According to DFT-r2SCAN, the C interstitial in Al₈As₇Sb (F4̄3m, No. 216) (an ordered alloy) has a C–As nearest-neighbour bond length for charge +1 of 1.85 Å, a C–As nearest-neighbour bond length for charge 0 of 1.86 Å, a C–As nearest-neighbour bond length for charge -1 of 1.94 Å and a C–Al nearest-neighbour bond length for charge -2 of 1.93 Å.